rSCAN gives a 2D sheet of YCl (isotropic in-plane strain of -1.2%) a work function φ of 4.7 eV.

PBEsol gives a 2D sheet of TaSnS4 (uniaxial ΔL/L0 = +0.75% along the in-plane direction orthogonal to a shortest lattice vector) a work function φ of 5.5 eV.

rSCAN gives a 2D sheet of C (remark: doubtful) a work function φ of 4.3 eV.

r2SCAN gives a 2D sheet of ordered Zr0.5Ti0.5SeTe (remark: doubtful) a work function φ of 5.0 eV.

PBEsol gives a sheet of MnTiO2Br2 (remark: doubtful) a work function φ of 5.6 eV.

PBE gives a 2D sheet of NiO a work function φ of 4.9 eV.

LDA gives a 2D sheet of NbSSe (remark: doubtful) a work function φ of 6.0 eV.

MS2 gives a 2D sheet of PbGeS2Se2 a work function φ of 6.0 eV.

LDA predicts that a 2D sheet of VTe2 has a work function φ of 5.2 eV.

rev-vdW-DF2 predicts that a sheet of WSe2 (on the lattice of TiSe2) has a work function φ of 4.7 eV.

PBEsol gives a 2D sheet of PtS a work function φ of 5.3 eV.

PBEsol predicts that a sheet of RuO2 has a work function φ of 6.3 eV.

PBE predicts that a 2D sheet of ordered SnSe0.75S0.25Te (remark: doubtful) has a work function φ of 5.5 eV.

RPBE gives a 2D sheet of SnMoSe4 a work function φ of 5.2 eV.

SCAN gives a 2D sheet of ReSSe (remark: doubtful) a work function φ of 4.2 eV.

LDA predicts that a 2D sheet of GeBi2Se4 (remark: doubtful) has a work function φ of 5.8 eV.